First-principles data

| formula | space group | case | theory | remark | result |
|---|---|---|---|---|---|
| monoclinic ordered GeSe0.5S1.5 | C2 | - | PET-OMat-S (machine-learned potential) | - | bulk modulus B 18 GPa |
| monoclinic SnPtS2Se2 | Pm | sheet, 2-layer | LDA | doubtful: the k-points may have missed a band edge, or a crossing of bands | electron band mass 1.42 m_e |
| monoclinic AuTeI | P21/c | (001) surface plane, 10.7 Å thick layer | r²SCAN | - | ionization energy 6.2 eV |
| ferroelectric LiTaO3 | R3c | (11-20) surface plane, 5.1 Å thick layer | SevenNet-l3i5+D3(BJ) (machine-learned potential) | - | surface energy per unit area 1.3 J/m2 |
| monoclinic ordered Sc0.5In0.5N | C2/m | (010) surface plane, 6.5 Å thick layer | GGA-PBE | - | mean distance to the closest neighbouring atom 2.130 angstrom; z_max − z_min of the slab's atomic positions 5.037 angstrom; shortest nearest-neighbor distance 2.032 angstrom |
| Ge5SiC2 | P3m1 | Ga substituting for Ge (next to 3 Ge and 1 Si), 1 in 20 | PET-OMAD-S (machine-learned potential) | - | substitution energy -0.1 eV |
| In2Ga2AlSb5 | R3m | (11-20) surface, 9.0 Å film | r²SCAN | - | mean distance to the closest neighbouring atom 2.700 angstrom; z_max − z_min of the slab's atomic positions 7.722 angstrom; shortest nearest-neighbor distance 2.636 angstrom |
| monoclinic SnGe2N4 | P21/m | - | PET-MAD-S 1.6+D3(BJ) (machine-learned potential) | - | isotropic shear modulus μ (Hill approximation) 56.77 GPa; E_Hill 152.7 GPa; highest Γ-point phonon frequency of the simulation cell 901.2 1/cm; mixing energy relative to Ge3N4 and Sn3N4 in the P63/m structure 36.46 meV atom⁻¹; ν_H 0.345; empirically estimated Vickers hardness 8.573 GPa |